When the palladium platinum silicide PdPtSi in P-62m, #189 is calculated with DFT (PBEsol), the E_f is -0.75 eV per atom.
We ran DFT (PBE) on the scandium indium oxide ScInO3 in R32, #155 (remark: doubtful: it includes the strain energy of another functional's geometry) and found that its E_f is -2.47 eV per atom.
We ran r2SCAN meta-GGA on Na6ZnSe2S2 in Cmc2_1, #36 and found that its E_f is -1.24 eV per atom.
We ran rev-vdW-DF2 on TiNbGe2Si2 in F222, #22 (remark: doubtful: it includes the strain energy of another functional's geometry) and found that its E_f is -0.38 eV per atom.
We ran DFT (PBEsol) on SiO2 in I-4, #82 (remark: doubtful: it includes the strain energy of another functional's geometry) and found that its E_f is -2.88 eV per atom. In the lab, SiO2 (phase not stated) shows a formation enthalpy of -910.9 kJ/mol (298.15 K, solid).
We ran DFT (PBEsol) on Ni5AgIn6 in Pmmm (remark: doubtful: it includes the strain energy of another functional's geometry) and found that its E_f is -0.14 eV per atom.
We ran optB86b-vdW on Ge2SiC in Pmn21 (remark: doubtful: it includes the strain energy of another functional's geometry) and found that its E_f is 0.23 eV per atom.
When CoRuSi4 in Pmmn is calculated with MACE-MPA-0 (machine-learned potential), the E_f is -0.39 eV per atom.
When CaF2 in Fm-3m is calculated with r2SCAN meta-GGA (remark: doubtful: it includes the strain energy of another functional's geometry), the E_f is -4.26 eV per atom. Measurements on CaF2 (Fm-3m) find a formation enthalpy of -290.3 kcal/mol.
When Ni2PAs in C2/m, #12 is calculated with DFT (PBEsol), the E_f is -0.42 eV per atom.
We ran DFT (PBEsol) on Ba4Y2ScInSe10 in Cm, #8 and found that its E_f is -1.79 eV per atom.
We ran DFT-LDA on PtAg2Au3 intermetallic in P4mm, #99 and found that its E_f is 0.00 eV per atom.
When the gallium aluminum indium oxide Ga2AlInO6 in R3, #146 is calculated with AM05 (remark: doubtful: it includes the strain energy of another functional's geometry), the E_f is -2.05 eV per atom.
When a two-dimensional (2D) nanosheet of Janus SnSSe (1L) is calculated with r²SCAN+D3(BJ) (remark: doubtful: it includes the strain energy of another functional's geometry), the E_f is -0.44 eV per atom.
When the europium tin nitride EuSnN2 in P3m1, #156 is calculated with DFT (PBE), the E_f is -0.33 eV per atom.
When the hafnium zirconium chloride HfZrCl8 in P2, #3 is calculated with PW91 (remark: doubtful: it includes the strain energy of another functional's geometry), the E_f is -1.89 eV per atom.
We ran optB88-vdW on the hafnium zirconium selenide Hf3ZrSe8 in P2/m, #10 (remark: doubtful: it includes the strain energy of another functional's geometry) and found that its E_f is -1.45 eV per atom.
We ran MACE-MPA-0 (machine-learned potential) on SnSiS2Se2 in P1, #1 and found that its E_f is -0.44 eV per atom.
When NiCuAl intermetallic in P3m1, #156 is calculated with r2SCAN meta-GGA (remark: doubtful: it includes the strain energy of another functional's geometry), the E_f is -0.22 eV per atom.
When In4As3Sb in Pmm2 is calculated with PBEsol+D3(BJ) (remark: doubtful: it includes the strain energy of another functional's geometry), the E_f is -0.06 eV per atom.
We ran PBE+D3 on tetragonal BiOI in P4/nmm (remark: doubtful: it includes the strain energy of another functional's geometry) and found that its E_f is -1.13 eV per atom.
When cubic CsPbCl3 in Pm-3m is calculated with PET-OMat-S+D3(BJ) (machine-learned potential), the E_f is -1.78 eV per atom.
We ran DFT (PBEsol) on HfZr in R-3m and found that its E_f is 0.06 eV per atom.
When the scandium indium aluminum oxide Sc2InAlO6 in Cm, #8 is calculated with MACE-MPA-0 (machine-learned potential), the E_f is -2.97 eV per atom.
When SnSi2Ge3 in P3m1, #156 is calculated with DFT (PBE), the E_f is 0.08 eV per atom.
We ran DFT (PBE) on Al4P3As in I212121 and found that its E_f is -0.60 eV per atom.
We ran MACE-MPA-0+D3(BJ) (machine-learned potential) on InAlSSe in Pm, #6 and found that its E_f is -0.64 eV per atom.
We ran PW91 on HfZrZn2 intermetallic in P4mm, #99 (remark: doubtful: it includes the strain energy of another functional's geometry) and found that its E_f is -0.16 eV per atom.
When MoVS2Te2 in P-6m2, #187 is calculated with LAK (remark: doubtful: it includes the strain energy of another functional's geometry), the E_f is -0.47 eV per atom.
When GaAl5As5P in Pmm2, #25 is calculated with DFT-LDA, the E_f is -0.49 eV per atom.
We ran PET-MAD-S 1.6 (machine-learned potential) on Sn2Sb2Te5 in Cm, #8 and found that its E_f is -0.18 eV per atom.
We ran PET-OMat-S (machine-learned potential) on the yttrium scandium indium nitride YSc3In2N6 in Pmm2, #25 and found that its E_f is -1.15 eV per atom.